## TiMo3 (P21/m), (010) surface, 6.6 Å thin film
vdW-DF2 results
remark: doubtful: it includes the strain energy of another functional's geometry
γ_surf: 2.21 J m-2

## Zr2TaSe5Te (Cm)
MACE-MPA-0 (machine-learned potential) results
remark: doubtful: it includes the strain energy of another functional's geometry
ΔHf: -1.07 eV/atom